Calculated properties

Formula & System & Theory & Remark & Isotropic ⁴³Ca hyperfine coupling a [MHz] & Axial ⁴³Ca hyperfine coupling b (A∥ = a + 2b) [MHz] \\
\hline
baddeleyite-type hafnia & pair made of a Ca substitutional on Hf and the O vacancy, charge +1, spin 1/2, on the O site with 3 Hf at a mean 2.08 Å, about C1 symmetry, nucleus: Ca with 6 O at 2.20 to 2.32 Å, part of the defect, 2.26 Å from the atom with the most spin & HSE06 & this charge is never the stable one; the isotropic part lacks core polarization & 2.30 & -0.66 \\